Calculated properties

compound, symmetry, system, theory, a-axis κph within one 100 nm crystallite [W/mK], lattice thermal conductivity κL of an individual 100 nm crystallite along the b axis [W/mK], κL along c in a single 100 nm grain [W/mK]
CuNb2O6, P-1, at 300 K, DFT (r2SCAN), 7.1, 6.1, 4.7
PbFCl-type FNdS, -, 300 K, DFT (r2SCAN), 4.1, 4.1, 3.5
rhombohedral cobalt silicofluoride, R-3, 600 K, r2SCAN+U, 2.3, 2.3, 3.0
Zn2GaCr3Se8, R-3m, at 600 K, DFT (r2SCAN), 2.3, 2.3, 2.2
monoclinic OSe2VY, C2/m, 300 K, DFT (r2SCAN), 2.4, 3.4, 1.9
Na2HfSi2O7, P-1, at 300 K, DFT (r2SCAN), 1.9, 1.7, 1.7
monoclinic Gd3La13O24, C2, 600 K, DFT (r2SCAN), 2.3, 2.4, 2.4
AlSnO(BO3), Pnma, at 600 K, DFT (r2SCAN), 2.5, 4.0, 2.5